Computed values

LiZnNO4 (I-4, No. 82)
functional: PBEsol
c33: 102.1 GPa
c44: 37.06 GPa
Poisson's ratio (Hill): 0.325
isotropic aggregate V_P: 6.089 km s⁻¹
polycrystalline transverse sound velocity: 3.099 km s⁻¹
Debye temperature Θ_D from the average sound velocity: 474.1 K

LaPd4Al3 (R-3m, No. 166)
functional: PBEsol
c33: 156.7 GPa
c44: 39.35 GPa
Poisson's ratio (Hill): 0.331
isotropic aggregate V_P: 4.769 km s⁻¹
polycrystalline transverse sound velocity: 2.398 km s⁻¹
Debye temperature Θ_D from the average sound velocity: 309.5 K